Within HSE06+D3, tetragonal AIS is found to have an a of 5.831 Å and a lattice parameter c of 11.169 Å. In experiments on AgInS2 (I-42d), a = 5.87 Å (chalcopyrite).
monoclinic NaCeP2Se6 (No. 14) (on the r2SCAN+rVV10 structure) was studied in B3LYP, where its theoretical E_gap equals 3.27 eV.
GdRu2 (P63/mmc) was studied in optB88-vdW, where its a equals 5.262 Å and its lattice parameter c equals 9.010 Å. Experiment gives it a = 5.271, c = 8.904 Å (MgZn2 type).
hexagonal Co2Al5 (No. 194) was studied in revPBE+D3, where its E_f equals -0.47 eV/atom. Experiment gives Co2Al5 (P63/mmc) a formation enthalpy of -70 kcal/mol (hexagonal).